An In atom (bonded to 5 O; to 6 O without the defect; 2.88 Å from the defect) at interstitial H (charge -1; as H on metal; nearest metals In at 1.9 Å, In at 2.1 Å, In at 2.9 Å, In at 3.3 Å and In at 3.4 Å) in In2O3 in the amorphous phase was studied in r²SCAN (remark: not checked against measurements; a learned potential made the glass; usually not the lowest form at this charge; without the cell's charged background, about 0.2 eV higher per unit of positive charge; with the core hole its sign may differ), where its ΔE_B(In 1s, initial state) with respect to the pristine-film In average equals 0.11 eV and its initial-state indium 1s core-electron binding energy minus that of the same atom without the defect equals -0.13 eV. One Ar atom in WO3 glass (transition-state structure in one cell's limiting constriction, whose centre lies 2.92 Å from the nearest atom of the undistorted network, shortest contact 2.99 Å from guest Ar to host O) was studied in r²SCAN+rVV10 (remark: a learned potential made the glass; its cells are open ones, with large voids), where its guest harm. vib. freq. (highest, glass fixed) equals 110 1/cm and its harmonic vibrational frequency of the guest's 2nd highest mode with the glass atoms frozen equals 70 1/cm. Within binary-encounter-Bethe (BEB) theory on Hartree-Fock orbitals with an ωB97M-V threshold, gaseous Pt(vtms)(CO)2 (name: dicarbonyl(vinyltrimethylsilane)platinum) (remark: not checked against measurements) is found to have an electron-impact TICS at 70 eV of 26.9 Å², an electron-impact TICS at 100 eV of 26.5 Å², an electron-impact TICS at 200 eV of 21.5 Å², an electron-impact TICS at 500 eV of 12.8 Å² and an electron-impact TICS at 1000 eV of 7.83 Å². The In self-interstitial in indium phosphide InP (minimum-energy configuration at every charge state) was studied in HSE06, where its (+/2+) charge transition level above the VBM equals 0.83 eV, its pressure dependence of the (+2/+1) level above E_V, d(E_T − E_V)/dP equals 1 meV/GPa and its shift per unit pressure of the (+2/+1) trap depth measured from the conduction band edge, E_C − E_T equals 88 meV/GPa.